Calculated properties

half-Heusler YAuPb by Meep, on r2SCAN -> contrast of the mask's dense lines 94.2 %, mask's difference in best focus between two pitches 13.4 nm
MgNi2Sn (No. 225) by Meep, on r2SCAN -> contrast of the mask's dense lines 92.4 %, mask's difference in best focus between two pitches 8.0 nm
ScCu4In (No. 216) by Meep, on r2SCAN -> contrast of the mask's dense lines 93.1 %, mask's difference in best focus between two pitches 13.3 nm